Calculated properties

According to DFT (r2SCAN), La16MnO16Se3S8 [Fmm2] (remark: the magnetic order is undecided) has a largest atom-resolved magnetic moment of 3.91 μB, a spontaneous magnetization of 0.06 T and an E(lowest non-FM order) − E(FM) of 0.0 meV per magnetic atom.
According to hybrid DFT (HSE06), CuGa3As2Te2 [P-4m2] has a volume per atom of 25.2 Å^3/atom.
At the the study of a defect (r2SCAN, against HSE06's band edges) level, interstitial O in ZrSiO4 [I41/amd] shows a ΔE_f of the defect at midgap under optimal growth conditions for its formation of 3.39 eV and an energy to form the interstitial from its elemental reservoir at a mid-gap Fermi level of 2.29 eV.
At the DFT (r2SCAN) level, Sr3Ti3O8 [P4/mmm] (remark: the magnetic order is undecided) shows a largest atom-resolved magnetic moment of 0.29 μB, a spontaneous magnetization of 0.00 T, an absolute value of the spin polarization at E_F of 0.00 % and an E(lowest non-FM order) − E(FM) of -4 meV per magnetic atom.
At the DFT (r2SCAN) level, the (211) α-zirconium monosilicide surface [Pnma] shows a work function of 3.70 eV.
At the DFT (r2SCAN) level, ordered MgSiAs1.5P0.5 [C2] shows a volume per atom of 22.7 Å^3/atom.
According to DFT (r2SCAN), Mn3Ga2Al2 [I4/mmm] has a magnetization M of 0.49 μ_B/atom.
According to r2SCAN+rVV10, Rb2Pb2Se3 [C2/c] has a bulk modulus of 25 GPa.